Q: What does WC give for MgMnF4 (C2/c, #15)?
A: The maximum local spin moment is 4.648 μ_B.

Q: What does WC give for the (010) surface of LaYCo2 (Amm2) (6.0 Å film) (remark: doubtful: it includes the strain energy of another functional's geometry)?
A: The surface energy σ is 1.6 J m-2.

Q: What does r2SCAN+rVV10 give for a V_Ni× center in MgRh2NiN (P4/mmm, #123) (30-atom simulation cell)?
A: The density of states within about 0.4 eV of the Fermi energy is 0.647 states/eV per atom.

Task: estimate the DFT-PBEsol result for Mn2PAs (Pmn21).
Answer: atomic volume 13 Å3/atom

Task: estimate the r2SCAN+D3(BJ) result for a V_F× center (site 3 of 6) in BaBi2F12 (P-1, #2) (30-atom simulation cell).
Answer: net spin magnetic moment per cell 1 μ_B and maximum local spin moment 0.244 μ_B

Q: What does DFT-PBEsol give for the Pt2PdNi4(11-20) surface (R3m, #160) (film 5.3 angstroms in thickness)?
A: The surface energy σ is 2.3 J m-2.

Q: What does DFT-HSE06 give for the Ag2Al(100) surface (P4/nmm, #129) (film 10.0 angstroms in thickness)?
A: The calculated Eg is 0.0 eV.

Q: What does PBEsol+D3 give for the CsClF6(11-20) surface (R-3m, #166) (film 14.3 angstroms in thickness)?
A: The calculated Eg is 2.8 eV.

Q: What does DFT-HSE06 give for SrLaSi4 (I-4m2, #119) (remark: doubtful: it includes the strain energy of another functional's geometry)?
A: The enthalpy of formation is -0.5 eV per atom.

Q: What does DFT-PBEsol give for an O_i× center in SrPtIn4 (P2_1/m, #11) (24 atoms per supercell, pure elements as reference)?
A: The E_form is -2.6 eV.

Task: estimate the WC result for the (110) surface of WMn2Si (Fm-3m) (8.1 Å film) (remark: doubtful: it includes the strain energy of another functional's geometry).
Answer: surface energy σ 3.0 J m-2

Q: What does MS0 give for Ba4CaInAl5 (P-6m2, #187)?
A: The density of states within about 0.4 eV of the Fermi energy is 0.589 states/eV per atom.

Task: estimate the rMS-RPBEl result for Zr4RuRh (P4/mmm, #123) (remark: doubtful: it includes the strain energy of another functional's geometry).
Answer: enthalpy of formation -0.5 eV per atom

Q: What does DFT-r2SCAN give for the Y3PdAl3Si2(10-10) surface (P-62m, #189) (film 5.9 angstroms in thickness)?
A: The density of states within about 0.2 eV of the Fermi energy is 0.326 states/eV per atom.

Task: estimate the WC result for the LaCu2F6(110) surface (C2/m, #12) (film 14.7 angstroms in thickness) (remark: doubtful: it includes the strain energy of another functional's geometry).
Answer: surface energy σ 0.3 J m-2

Q: What does DFT-PBEsol give for an In_As× center (site 2 of 4) in In2AlPAs2 (P3m1, #156) (48 atoms per supercell, pure elements as reference) (remark: doubtful)?
A: The E_form is 2.6 eV.